DFT results

Within LC-ωPBE-D3(BJ)/SMD//B3LYP-D4, the aqueous cleavage of the Al-N bond of [Al(OH)3-NH2]⁻ (a cluster model of AlN in an alkali) by OH⁻ (3 further explicit waters, etchant at 1 mol/L, hydrolysis) (remark: this method missed its lab check; the change with temperature is unreliable; continuum solvation is poor at so high a charge; the metal has fewer neighbors than in many solids, so may react far more easily than its film; the metal may hold too few waters; ωB97M-V's barriers on metals are below measured ones) is found to have a log10 k (Eyring, per bond, k in s⁻¹, 80 °C, 1 M etchant) of 10.7.